Calculated properties

Q: What does HSE give for a S dopant on a P site (site 4 of 6) in β-OsP4 (sublattice concentration 1/36) (remark: doubtful: the cell isn't fully relaxed)?
A: The calculated widest gap near the Fermi level is 0.974 eV, the calculated gap between filled and empty levels is 0.974 eV, the net spin moment of the cell is 1 μB and the largest spin moment on one atom is 0.291 μB.
As measured, undoped OsP4 (h, triclinic, P-1) has a band gap of 0.6 eV (powder, 450 to 500 K, thermal gap, twice the resistivity activation energy, resistivity vs temperature).

Q: What does HSE06+D3(BJ) give for a P dopant on a Se site (site 1 of 3) in W2SSe3 (Pmm2) (sublattice concentration 1/12)?
A: The calculated widest gap near the Fermi level is 0.702 eV and the calculated gap between filled and empty levels is 0.000 eV.